| Compound | Case | Functional | Remark | Ea from the adsorbed reactant [eV] |
|---|---|---|---|---|
| elementary step *Ru(tmm)(CO) → *Ru(CO) + *tmm over Ru(10-15) | tmm: trimethylenemethane | RPBE//rev-vdW-DF2 | - | 0.72 |
| MoCl4* → MoCl3* + Cl* on Mo(110) already carrying 3.6 × 10¹⁴ C2H5/cm² | lateral cell area: 1.12 nm² | optB88-vdW//rev-vdW-DF2 | the same calculation in rev-vdW-DF2 missed its lab check on clean surfaces' barriers; it may split as it lands; further bonds break past the saddle | 0.08 |
| the reaction CN* → C* + N* on Al/Rh-terminated RhAl(110) | - | optB88-vdW//rev-vdW-DF2 | the same calculation in rev-vdW-DF2 missed its lab check | 2.66 |
| SiCl2I* → SiCl2* + I* on the Si/Ti-terminated C54-TiSi2(131) surface (lattice parameters a < b < c) | - | r²SCAN+rVV10//rev-vdW-DF2 | the same calculation in rev-vdW-DF2 missed its lab check | 0.59 |
| the reaction Ni(CH3C(CH2)CH3)(tmeda)Cl* → Ni(tmeda)Cl* + CH3C(CH2)CH3* on Al/Ni-terminated NiAl(110) | tmeda: tetramethylethylenediamine | r²SCAN+rVV10//rev-vdW-DF2 | the same calculation in rev-vdW-DF2 missed its lab check; further bonds break past the saddle | 0.71 |
| the reaction Ti(NH2)(HI)I3* → Ti(NH2)I3* + HI* on N/Ti-terminated TiN(100) | - | RPBE//rev-vdW-DF2 | a pose with a barely broken bond is lower; the path may rise further; only an estimate, as no saddle converged; the top lies below the separated reactants or products | -0.01 |
| reaction cyclo[CH2CH2CH2CHCHCH]* → chd* + H* on Mo/N-terminated β-Mo2N(001) | chd: 1,3-cyclohexadiene | r²SCAN+rVV10//rev-vdW-DF2 | the same calculation in rev-vdW-DF2 missed its lab check | 0.47 |
| C2H6* → 2 CH3* on the Ru/Si-terminated (110) surface of CsCl-type RuSi | - | RPBE//rev-vdW-DF2 | the reactant is unbound in this method, so this means little | 2.97 |